First-principles data

Compound	Space group	Case	Theory	Remark	Result
Ta2W4PS9Se2	P1	far pair	r²SCAN+D3(BJ)	-	unit-cell parameter a 9.100 Å; cell parameter along the b axis 9.121 Å; unit-cell parameter c 10.16 Å; minimum distance between the two phosphorus atoms 5.631 Å
Co5Pt3Ge4	Pm, monoclinic	-	DFT-r2SCAN	doubtful: the cell and its end members may not have kept one structure	mixing enthalpy with respect to Pnma Co2Ge and Pnma Pt2Ge -1.195 meV/atom